RhMnZr₂, (110) film, about 11 Å thick, with Ni for the outermost Mn by EV93 -> calculated band gap 0.00 eV